First-principles data

## BaCaCl8Mn2 [P-3]
r2SCAN+U+rVV10 shifted to the HSE06 gap results
long-wavelength refractive index: 1.74
high-frequency dielectric constant: 3.03
refractive index n (λ = 589 nm): 1.77
birefringence Δn at long wavelengths: 0.003
Δn(589 nm): 0.002
V_d: 40

## AcCrTeO6 [P312]
DFT-HSE06 results
largest absolute integrated magnetization in any Cr atomic sphere: 2.46 μ_B

## HS2Sb [Pnma]
r2SCAN+SOC results
magnitude of the valence-band spin splitting: 0.00 meV
VB spin-splitting coefficient α: 0.00 eV Å
conduction band spin-splitting energy: 0.00 meV
spin-splitting parameter α of the conduction band: 0.00 eV Å

## Cs3Cm(PO4)2 [P-3m1]
DFT-r2SCAN results
basal-plane hole effective mass: 7.8 m0
hole effective mass along c: 26 m0

## Mn2SnTe4 [Pnma]
r2SCAN+rVV10 results
Sn-site V_zz: -0.78 ×10²¹ V/m²
tin electric field gradient (EFG) asymmetry parameter: 0.39

## Mg3NiCu2 [Cmmm]
DFT-r2SCAN results
enthalpy of formation: -0.06 eV per atom

## CoFeRb2Se4 [Fddd]
r2SCAN+rVV10 results
abs(C_Q) for Co: 28.4 MHz
highest Co NQR frequency: 5.96 MHz
Fe-site V_zz: -1.32 ×10²¹ V/m²
iron electric field gradient (EFG) asymmetry parameter: 0.95
Se-site V_zz: -10.7 ×10²¹ V/m²
selenium electric field gradient (EFG) asymmetry parameter: 0.30

## PtCuAu [Cmcm]
DFT-r2SCAN results
Cu-site V_zz: -0.60 ×10²¹ V/m²
copper electric field gradient (EFG) asymmetry parameter: 0.69
abs(C_Q) for Cu: 3.22 MHz
highest Cu NQR frequency: 1.73 MHz

## Cu3NiY [Cmcm]
DFT-r2SCAN results
Y-site V_zz: 4.82 ×10²¹ V/m²
yttrium electric field gradient (EFG) asymmetry parameter: 0.99
Ni-site V_zz: 2.02 ×10²¹ V/m²
nickel electric field gradient (EFG) asymmetry parameter: 0.81
abs(C_Q) for Ni: 7.92 MHz
highest Ni NQR frequency: 4.37 MHz

## Ag2BaGeTe4 [I222]
r2SCAN+rVV10 results
4d orbital population per Ag atom (occupied states): 9.9
silver 4d band centre (filled states only, Fermi level at zero): -4.51 eV
5p orbital population per Ba atom (occupied states): 6.0
barium 5p band centre (filled states only, Fermi level at zero): -14.05 eV
4s orbital population per Ge atom (occupied states): 1.4
germanium 4s band centre (filled states only, Fermi level at zero): -10.08 eV

## B2FeNiO6 [R-3]
r2SCAN+U results
unscreened free-electron (Drude) plasma energy: 2.04 eV
smallest principal Drude plasma energy ħω_p: 1.77 eV
percentage of solar radiation absorbed by an opaque slab: 79 %
T_lum (film thickness 10 nm): 85 %
width of the hyperbolic region: 0.00 eV
mean imaginary dielectric constant ε₂ due to interband transitions at wavelengths of 800 to 2500 nm: 4.6

## O6PtSrTe [P312]
r2SCAN shifted to the HSE06 gap results
ordinary refractive index at 589 nm: 2.11
refractive index for 589 nm light polarised parallel to the c-axis: 1.93

## C5H3ClCuN2O2 [Pc]
r2SCAN+rVV10 results
energy above the hull (EAH): 222 meV per atom
cohesive energy: 5.06 eV per atom
D_calc: 2.25 g/cm3

## Be2MgSe3 [Cc]
DFT-r2SCAN results
shear elastic modulus: 35.7 GPa
Young's modulus: 90.9 GPa
Poisson's coefficient ν: 0.27
D_calc: 3.88 g/cm3
bulk modulus of elasticity: 67.0 GPa
universal elastic anisotropy (A_U): 0.55

## Mn3Si4Ti2 [Cmce]
DFT-r2SCAN results
ρλ figure of merit along the worst transport axis: 25.5 ×10⁻¹⁶ Ω m²
current spin polarisation P: 14 %

## In2LaMg [Cmcm]
DFT-r2SCAN results
wavelength of the reflectance dip: 520 nm
dip reflectivity R_dip: 56 %